DFT results

Task: estimate the PET-OMat-S (machine-learned potential) result for Sr₆Bi₃IBr₂ (C2/m).
Answer: shear modulus (Hill average) 10.80 GPa, Young's modulus (Hill average) 27.22 GPa, highest zone-centre vibration of the computed cell 127.2 cm⁻¹, energy of mixing from Sr2BiI and Sr2BiBr in the R-3m structure 3.643 meV/atom, Poisson's ratio (Hill average) 0.261 and longitudinal speed of sound in a polycrystal 2.591 km/s